Within DFT (r2SCAN), CaMgGe (P4/nmm) is found to have an electronic permittivity by r2SCAN of 15.34.

NaAsSeS (Cc) was studied in DFT (r2SCAN), where its electronic permittivity by r2SCAN equals 6.79.

Within DFT (r2SCAN), MgTiCl₆ (R3) is found to have an electronic permittivity by r2SCAN of 3.66.

calcite-type scandium borate was studied in DFT (r2SCAN), where its electronic permittivity by r2SCAN equals 3.63.

Within DFT (r2SCAN), lithium borocarbide (LiBC) (P6₃/mmc) is found to have an electronic permittivity by r2SCAN of 10.11.

Within DFT (r2SCAN), tellurium trioxide (TeO₃) (R3̄c) is found to have an electronic permittivity by r2SCAN of 4.53.

CuScS2 (P3m1) was studied in DFT (r2SCAN), where its electronic permittivity by r2SCAN equals 9.41.

BaCuBr₃ (Cc) was studied in DFT (r2SCAN), where its electronic permittivity by r2SCAN equals 3.78.